compound & case & functional & remark & result \\
\hline
5-layer stack of MoS2 in AbA BcB CaC AcA CaC stacking & registry given bottom first, anions in caps & rev-vdW-DF2 & not checked against measurements & mean electrostatic potential at layer 2's atoms minus layer 1's (from the bottom) -52.9 mV; mean electrostatic potential at layer 3's atoms minus layer 2's (from the bottom) -63.2 mV; mean electrostatic potential at layer 4's atoms minus layer 3's (from the bottom) -1.7 mV; mean electrostatic potential at layer 5's atoms minus layer 4's (from the bottom) -8.8 mV \\
a 5-layer stack of H-MoTe2 in AbA BcB AbA BcB AbA stacking & sites lettered from the bottom, anions in capitals & rev-vdW-DF2 with spin-orbit coupling & not checked against measurements & mean electrostatic potential at layer 2's atoms minus layer 1's (from the bottom) -45.2 mV; mean electrostatic potential at layer 3's atoms minus layer 2's (from the bottom) 51.6 mV; mean electrostatic potential at layer 4's atoms minus layer 3's (from the bottom) -51.6 mV; mean electrostatic potential at layer 5's atoms minus layer 4's (from the bottom) 45.2 mV \\
5-layer stack of WS2 in AbA CaC AcA BaB AbA stacking & registry given bottom first, anions in caps & optB86b-vdW & not checked against measurements & mean electrostatic potential at layer 2's atoms minus layer 1's (from the bottom) 63.7 mV; mean electrostatic potential at layer 3's atoms minus layer 2's (from the bottom) 0.7 mV; mean electrostatic potential at layer 4's atoms minus layer 3's (from the bottom) 56.9 mV; mean electrostatic potential at layer 5's atoms minus layer 4's (from the bottom) -7.3 mV \\
a 5-layer stack of BN in Ab Bc Ab Bc Ca stacking & sites lettered from the bottom, anions in capitals & LDA & not checked against measurements & mean electrostatic potential at layer 2's atoms minus layer 1's (from the bottom) 157.3 mV; mean electrostatic potential at layer 3's atoms minus layer 2's (from the bottom) -136.8 mV; mean electrostatic potential at layer 4's atoms minus layer 3's (from the bottom) 142.7 mV; mean electrostatic potential at layer 5's atoms minus layer 4's (from the bottom) 131.4 mV \\
3L-WSe$_{2}$ with the stacking sequence AbA CaC AcA & registry given bottom first, anions in caps & optB86b-vdW & not checked against measurements & mean electrostatic potential at layer 2's atoms minus layer 1's (from the bottom) 57.7 mV; mean electrostatic potential at layer 3's atoms minus layer 2's (from the bottom) -8.2 mV \\
3-layer MoSe$_{2}$ with AbA CaC AbA stacking & registry given bottom first, anions in caps & HSE06 on r2SCAN+rVV10 geometries & not checked against measurements & mean electrostatic potential at layer 2's atoms minus layer 1's (from the bottom) 52.9 mV; mean electrostatic potential at layer 3's atoms minus layer 2's (from the bottom) -52.9 mV \\